DFT results

[r²SCAN shifted to the HSE06 gap] monoclinic LaMo2SbO9 (space group C2/c): refractive index along the b axis at 589 nm = 2.04, refractive index at 58° from [001] at a wavelength of 589 nm = 2.04, refractive index at 589 nm in a direction 24° from the a axis = 2.07
[DFT-r2SCAN] BaMg7Ag5 (space group Imm2): mean atomic volume = 22 Å³/atom
[r²SCAN+rVV10] monoclinic RbHgI3·H2O (space group Cc): minimum O–H interatomic distance = 0.97 Å, minimum Hg–I interatomic distance = 2.76 Å, minimum Rb–O interatomic distance = 2.87 Å
[r²SCAN+U] Tl2AgCo3F12 (space group R-3m): mean atoms-in-molecules (AIM) basin volume for Tl = 30.2 Å³, mean atoms-in-molecules (AIM) basin volume for Ag = 18.1 Å³, mean atoms-in-molecules (AIM) basin volume for Co = 7.2 Å³, mean atoms-in-molecules (AIM) basin volume for F = 13.8 Å³
[DFT-r2SCAN] orthorhombic Sc2NiS (space group Cmcm): N(EF) = 0.79 per eV per atom
[r²SCAN+rVV10] La4BiAs2Te (space group P2/m) (remark: metallic, and in good metals electrons carry most of the heat): K/μ = 1.73, longitudinal speed of sound = 4.11 km/s, S-wave velocity VS = 2.35 km/s, average sound velocity = 2.61 km/s, Debye temperature (ΘD) = 244 K, theoretical minimum κL = 0.49 W/m·K
[DFT-r2SCAN] orthorhombic MgAg4Sn (space group Cmmm): interband imaginary permittivity ε″ at 3 eV = 9.7, interband imaginary permittivity ε″ at 5 eV = 3.2
[DFT-r2SCAN] WPt8 (space group I4/mmm): distance between nearest platinum atoms = 2.70 Å, minimum W–Pt interatomic distance = 2.73 Å
[DFT-r2SCAN] tetragonal La2MgRh4Sb3 (space group P-4m2): ρλ along the worst axis = 55.1 ×10⁻¹⁶ Ω m²
[DFT-HSE06] rhombohedral Y3Mn2Sb3O14 (space group R-3m): size of the largest magnetic moment inside any manganese atomic sphere = 4.26 μ_B
[DFT-r2SCAN] hexagonal Hf2Co12P7 (space group P-6) (remark: metallic, and in good metals electrons carry most of the heat): K/μ = 1.97, longitudinal speed of sound = 6.66 km/s, S-wave velocity VS = 3.66 km/s, average sound velocity = 4.08 km/s, Debye temperature (ΘD) = 541 K, theoretical minimum κL = 1.5 W/m·K
[DFT-r2SCAN] orthorhombic La2IrSi3 (space group Fmmm): interband imaginary permittivity ε″ at 0.5 eV = 46, interband imaginary permittivity ε″ at 0.75 eV = 31, interband imaginary permittivity ε″ at 1 eV = 19, interband imaginary permittivity ε″ at 1.25 eV = 17, interband imaginary permittivity ε″ at 1.5 eV = 16, interband imaginary permittivity ε″ at 2 eV = 18